At the r²SCAN+rVV10 with HSE06 band edges level, a film of Au(100) on InN(10-10), coincidence cell 2 (remark: this method failed a lab check: a barrier's change between two metals on one substrate) shows an n-SBH of -0.372 eV and a p-SBH of 1.06 eV.
At the r²SCAN level, Al3Hf6Sc2Y (space group P4/mmm) shows a D_calc of 8.77 g/cm3, a formation energy with respect to competing phases of 105 meV atom⁻¹, a cohesive energy (E_coh) of 5.26 eV/atom and a Fermi-level density of states of 0.57 per eV per atom.